First-principles data

According to DFT-r2SCAN, Sr2TiIrO6 (P4/mcc) (remark: doubtful: it includes the strain energy of another functional's geometry) has an energy of formation of -2.66 eV/atom.
At the optB86b-vdW level, Li2MgZrO4 (I-4m2) (+1.6% uniaxial strain along [001]) shows a volume of 10.0 Å³/atom.
At the rev-vdW-DF2 level, In₂B₄N₃P₃ (P3m1, #156) (remark: doubtful: the cells may differ in a second way, such as a distortion that only some of them made, so their differences needn't come from the stated change) shows a volume of 13.7 Å³/atom.
At the DFT-PBEsol level, HgCoAsBr (P3m1, #156) (remark: doubtful) shows a density of states within about 0.2 eV of the Fermi level of 0.402 states/eV per atom.